When Rb9Tl7V8O28 [P3m1] is calculated with DFT-r2SCAN (remark: or more), the maximum directional electron effective mass is 50 m_e. We ran DFT-r2SCAN on K2Pt2B [I4cm] and found that its total magnetic moment per atom is 0.0 μB per atom. When Cs2Te3 [Cmc2_1] is calculated with DFT-r2SCAN, the V/N is 47 Å³/atom. When Sr3Ge2C6H3 [R3m] is calculated with DFT-PBEsol, the crystal density is 3.94 g cm⁻³ and the density of states at the Fermi energy is 0.16 per eV per atom. We ran a calculation of effective masses (r²SCAN on HSE06's structure, without spin-orbit coupling) on cubic double perovskite barium magnesium tungstate and found that its r²SCAN mean hole effective mass mh* is 2.27 m_e, its conduction-band density of states effective mass is 2.88 m_e, its electron effective mass in the lightest direction is 1.19 m_e, its maximum directional electron effective mass is 1.19 m_e, its energy of the next band above the CBM at the same k-point, relative to the CBM is 1.13 eV and its hole density-of-states effective mass is 7.61 m_e. We ran r²SCAN+rVV10 on ZnOHBr [Pna2_1] and found that its frequency of the softest optical mode at the Brillouin-zone center is 44 cm⁻¹, its ω_max(Γ) with LO–TO splitting is 3749 cm⁻¹ and its average polar-mode frequency ⟨ω⟩ is 132 cm⁻¹. We ran r²SCAN+rVV10 on Li4H3 [P-3m1] and found that its V/N is 10 Å³/atom. When MgKSb [P4/nmm] is calculated with DFT-r2SCAN, the total magnetic moment per atom is 0.0 μB per atom. When LiH (lithium hydride) [P6_3/mmc] (temperature: 600, doping: 20) is calculated with r²SCAN with spin-orbit coupling, the electron conductivity effective mass m*c (n = 10²⁰ cm⁻³, T = 600 K) is 0.61 m_e, the power factor S²σ at optimal electron doping at 600 K for a relaxation time of 10 fs is 31.5 μW/(cm K²), the doping-optimised n-type power factor along the most favourable axis at 600 K for a 10 fs scattering time is 36.7 μW/(cm K²), the inertial (conductivity) effective mass at 600 K with 10²⁰ holes/cm³ is 1.27 m_e, the p-type PF_max (600 K, τ = 10 fs) is 70.7 μW/(cm K²) and the maximum p-type power factor along the best axis at 600 K (τ = 10 fs) is 107.3 μW/(cm K²). We ran isotropic Eliashberg theory in PBEsol on Tc4LaSi2 [Cmmm] and found that its isotropic Eliashberg Tc is 5.4 K. When Tm3Li2PS4 [R3m] (temperature: 300) is calculated with Boltzmann equation in PBEsol, the mean κL at room temperature (BTE, PBEsol) is 5.93 W/(m K), the mean relative phonon linewidth at room temperature (BTE, PBEsol) is 1.9 % and the coherence fraction κC/κL at room temperature (PBEsol, BTE) is 2 %. We ran r²SCAN, from the Fermi surface on Ti3Se3S [P6_3/m] and found that its ⟨ħω_p⟩ is 1.73 eV.